Calculated properties

formula & space group & system & functional & remark & result \\
\hline
Ag2SnSe3 & Imm2 & holes & r2SCAN with spin–orbit coupling & The undoped crystal's own electrons and holes change the coefficient by 10 μV/K or more up to 10²⁰ per cm³ at 300 K, up to 10²⁰ at 600 K and up to 10²⁰ at 900 K, and the second set's often at heavier doping and lower temperature too. Those values, of which some even have their sign reversed, hang on the overlap, and on giving electrons and holes the same relaxation time. r2SCAN can close a real gap & (S²σ/τ)_max at T = 300 K 8.5 ×10¹⁰ W/(m K² s); (S²σ/τ)_max at T = 600 K 14 ×10¹⁰ W/(m K² s); (S²σ/τ)_max at T = 900 K 17 ×10¹⁰ W/(m K² s) \\
BaSrMgAsP & Cmc2_1 & electrons & HSE06 with spin–orbit coupling & - & (S²σ/τ)_max at T = 300 K 3.6 ×10¹⁰ W/(m K² s); (S²σ/τ)_max at T = 600 K 12 ×10¹⁰ W/(m K² s); (S²σ/τ)_max at T = 900 K 25 ×10¹⁰ W/(m K² s) \\
Rb2HgSnTe4 & I-42m & electrons & HSE06 with spin–orbit coupling & - & (S²σ/τ)_max at T = 300 K 6.0 ×10¹⁰ W/(m K² s); (S²σ/τ)_max at T = 600 K 18 ×10¹⁰ W/(m K² s); (S²σ/τ)_max at T = 900 K 26 ×10¹⁰ W/(m K² s) \\
CaMg5Se6 & C2/m & holes & HSE06 with spin–orbit coupling & - & (S²σ/τ)_max at T = 300 K 7.7 ×10¹⁰ W/(m K² s); (S²σ/τ)_max at T = 600 K 22 ×10¹⁰ W/(m K² s); (S²σ/τ)_max at T = 900 K 40 ×10¹⁰ W/(m K² s) \\
Cd4ZnS5 & R3m & electrons & HSE06 with spin–orbit coupling & - & (S²σ/τ)_max at T = 300 K 1.7 ×10¹⁰ W/(m K² s); (S²σ/τ)_max at T = 600 K 4.6 ×10¹⁰ W/(m K² s); (S²σ/τ)_max at T = 900 K 8.3 ×10¹⁰ W/(m K² s) \\
MgCd4O5 & I4/m & electrons & HSE06 with spin–orbit coupling & - & (S²σ/τ)_max at T = 300 K 1.8 ×10¹⁰ W/(m K² s); (S²σ/τ)_max at T = 600 K 5.1 ×10¹⁰ W/(m K² s); (S²σ/τ)_max at T = 900 K 9.2 ×10¹⁰ W/(m K² s) \\
C12H6N4O2Zn & Pc & electrons & r2SCAN with spin–orbit coupling & The electrons are so heavy that they may hop rather than move in bands, which the calculation assumes & (S²σ/τ)_max at T = 300 K 7.2 ×10¹⁰ W/(m K² s); (S²σ/τ)_max at T = 600 K 6.6 ×10¹⁰ W/(m K² s); (S²σ/τ)_max at T = 900 K 5.5 ×10¹⁰ W/(m K² s) \\
SrAu2P4 & Fddd & holes & r2SCAN with spin–orbit coupling & The undoped crystal's own electrons and holes change the coefficient by 10 μV/K or more up to 10¹⁸ per cm³ at 300 K, up to 10¹⁹ at 600 K and up to 10²⁰ at 900 K, and the second set's often at heavier doping and lower temperature too. Those values hang on the gap, and on giving electrons and holes the same relaxation time. r2SCAN usually makes a gap too narrow. HSE06 gives these bands a gap of 0.45 eV & (S²σ/τ)_max at T = 300 K 15 ×10¹⁰ W/(m K² s); (S²σ/τ)_max at T = 600 K 29 ×10¹⁰ W/(m K² s); (S²σ/τ)_max at T = 900 K 38 ×10¹⁰ W/(m K² s) \\
Nb2PdS6 & C2/m & electrons & HSE06 with spin–orbit coupling & - & (S²σ/τ)_max at T = 300 K 22 ×10¹⁰ W/(m K² s); (S²σ/τ)_max at T = 600 K 29 ×10¹⁰ W/(m K² s); (S²σ/τ)_max at T = 900 K 34 ×10¹⁰ W/(m K² s) \\
SrSeO4 & P21/c & electrons & HSE06 with spin–orbit coupling & - & (S²σ/τ)_max at T = 300 K 2.9 ×10¹⁰ W/(m K² s); (S²σ/τ)_max at T = 600 K 8.0 ×10¹⁰ W/(m K² s); (S²σ/τ)_max at T = 900 K 14 ×10¹⁰ W/(m K² s) \\
Ag2InGaTe4 & I-4 & electrons & HSE06 with spin–orbit coupling & - & (S²σ/τ)_max at T = 600 K subject to abs(S) ≥ 100 μV/K 3.1 ×10¹⁰ W/(m K² s); (S²σ/τ)_max at T = 900 K subject to abs(S) ≥ 100 μV/K 6.5 ×10¹⁰ W/(m K² s) \\
zuktamrurite (iron diphosphide) & - & holes & HSE06 with spin–orbit coupling & - & (S²σ/τ)_max at T = 300 K subject to abs(S) ≥ 100 μV/K 27 ×10¹⁰ W/(m K² s) \\